Calculated properties

r2SCAN+U predicts that rhombohedral Li3TiV3O8 in R-3m, #166 has a formation energy of -2.61 eV/atom. r²SCAN gives orthorhombic Mn3B4 in Immm, #71 a formation energy of -0.39 eV/atom. Experimentally, it has a formation enthalpy of -236.4 kJ/mol, or -0.35 eV/atom (orthorhombic, 298 K). r²SCAN gives orthorhombic RbCrVF6 in Imma, #74 a formation energy of -3.13 eV/atom. r²SCAN gives tetragonal UCo2BeSi in P4/nmm, #129 (spin-restricted) a formation energy of -0.26 eV/atom. r²SCAN predicts that tetragonal IrZnGe in P4/nmm, #129 has a formation energy of -0.25 eV/atom. r²SCAN predicts that cubic Li3Sc5Pt4Si4 in P-43m, #215 has a formation energy of -0.87 eV/atom. r²SCAN predicts that CuCrO(AsO4) in C2/c has a formation energy of -1.50 eV/atom. r2SCANh predicts that Sr2(SeO3)(SeO4) in P-1 has a formation energy of -1.93 eV/atom. r2SCAN+rVV10 predicts that tetragonal CaAgSn2Te4 in P4/mmm, #123 has a formation energy of -0.59 eV/atom. LDA gives monoclinic Ba2Hg3O4I2 in C2/m, #12 a formation energy of -1.41 eV/atom. r2SCAN+U gives Co2Mn3O8 in P63mc a formation energy of -1.71 eV/atom. r²SCAN gives monoclinic Sr2InSbO6 in P21/c, #14 a formation energy of -2.42 eV/atom.